Calculated properties

When tetragonal NbKO3 is calculated with LMBJ, the calculated smallest direct gap is 3.418 eV.

When MoTi3Ge2 (P-3m1, no. 164) is calculated with DFT-PBEsol, the formation enthalpy is -0.56 eV atom⁻¹.

When CuAgBa2Sb2 (P-6m2, no. 187) is calculated with DFT-HSE06, the effective mass of electrons is 0.27 mₑ.

When LaPdGe (P63/mmc) is calculated with DFT-PBEsol, the density of electronic states g(E) within roughly 0.2 eV on either side of the Fermi level is 1.016 states/eV per atom, the orientationally averaged unscreened plasma frequency is 4.202 eV, the bare in-plane plasma frequency ω_p,ab is 4.686 eV, the ω_p ∥ c is 3.011 eV, the mean ρ_0 × λ over crystal directions is 10.75 10⁻¹⁶ Ω m² and the ρλ perpendicular to the c-axis is 10.43 10⁻¹⁶ Ω m².

When SnSiP2 (I-42d, no. 122) (constrained to the ZnSiP2 lattice) is calculated with PET-MAD-S 1.6 (machine-learned potential) (remark: without LO-TO splitting), the highest phonon wavenumber at q = 0 (without LO–TO splitting) is 584 cm^-1.

We ran DFT-r2SCAN on AlInPAs (P3m1, no. 156) (under uniaxial strain of -4.5% in the [1-100] direction, other dimensions fixed) and found that its elastic strain energy is 20.47 meV/atom and its applied uniaxial stress (σ > 0 for tension) is -6.101 GPa.

We ran DFT-PBEsol on Cu2LiSi (Fm-3m, no. 225) (external pressure of 20 GPa) and found that its K_0 is 205 GPa.

We ran r²SCAN+SOC on Pb4PtPd3 (Pm, no. 6) (constrained to the Pd3PtSn4 lattice) and found that its density of electronic states g(E) within roughly 0.2 eV on either side of the Fermi level is 0.295 states/eV per atom.

When HgNa2O2 (I4/mmm, no. 139) (-1.5% [100] uniaxial strain) is calculated with DFT-PBEsol (remark: without LO-TO splitting), the highest phonon wavenumber at q = 0 (without LO–TO splitting) is 621 cm^-1.

We ran r²SCAN0 on In3Sc5N8 (Pmmm, no. 47) and found that its calculated band gap E_g is 2.83 eV.

We ran optB88-vdW on AlAsGeSe (P3m1) and found that its hole effective mass m_h* harmonically averaged over directions is 0.276 mₑ, its G_H is 19.69 GPa, its isotropic Young's modulus in the Voigt–Reuss–Hill (VRH) scheme is 49.03 GPa, its C11 is 103.1 GPa and its C12 is 23.05 GPa.

We ran DFT-HSE06 on Ga3V2 (C2/m, no. 12) (constrained to the V2Al3 lattice) and found that its softest optical mode frequency at q = 0 (negative if unstable) is 121.3 cm^-1.